Simulation summary

PBEsol predicts that the (116) tetragonal Ni$_2$HfSi$_2$ surface (space group I4/mmm, tetragonal) (spin-unpolarized) has an electron work function of 4.35 eV.
r2SCAN predicts that the (120) orthorhombic Sc$_3$P surface (space group Pnma, orthorhombic) has an electron work function of 3.13 eV.
r2SCAN predicts that the (111) cubic Ti$_3$MgN surface (space group Pm$\bar{3}$m, cubic) has an electron work function of 4.47 eV.
r2SCAN gives the (001) tetragonal Co$_2$Cr$_2$Th$_4$Si$_6$CSe$_2$ surface (space group I4/mmm, tetragonal) an electron work function of 4.70 eV.
r2SCAN gives the (112) surface of Ru4Be3Si (space group P4/mmm) an electron work function of 4.88 eV.
r2SCAN predicts that the (11$\bar{2}$) monoclinic Tc$_4$N surface (space group C2/m, monoclinic) has an electron work function of 4.61 eV.
r2SCAN gives the (081) orthorhombic V$_5$B$_6$ surface (space group Cmmm, orthorhombic) an electron work function of 4.74 eV.
r2SCAN predicts that the (100) cubic W$_3$Zr$_2$Si surface (space group P4$_3$32, cubic) has an electron work function of 3.79 eV.
r2SCAN predicts that the (10-12) surface of Ti2GaN (space group P63/mmc) has an electron work function of 3.56 eV.
r2SCAN predicts that the (130) surface of Zr3P (space group Cmcm) has an electron work function of 3.81 eV.
r2SCAN gives the (221) orthorhombic Be$_2$OsNi$_2$Pa surface (space group Cmmm, orthorhombic) (spin-unpolarized) an electron work function of 4.15 eV.
r2SCAN predicts that the (111) monoclinic W$_3$Nb$_6$Ta surface (space group P2$_1$/m, monoclinic) has an electron work function of 3.82 eV.